Al2Si2P3Br3 in P31m, sheet, 1 layer / sX-LDA / calculated electronic band gap: 2.83 eV
TiMo₂ in P-3m1 / HSE06 / calculated electronic band gap: 0.00 eV
RhAuIn₄ in P4/mmm, (101) surface plane, d_slab = 14.8 Å / HSE06 / calculated electronic band gap: 0.00 eV
Co₈Mn₃AlGa₄ in Pm-3m / HSEsol / calculated electronic band gap: 0.00 eV
VMo₁₁ in Immm, (001) surface plane, d_slab = 13.2 Å / r²SCAN / calculated electronic band gap: 0.00 eV
TaNbCl6Br2 in C2 / r2SCAN+D3(BJ) / calculated electronic band gap: 1.29 eV
La₃Li₃Bi₃Sb in Cc / HSE06 / calculated electronic band gap: 0.67 eV
BaIrIn₂ in Cmcm, (110) surface plane, d_slab = 4.1 Å / HSE06 / calculated electronic band gap: 0.00 eV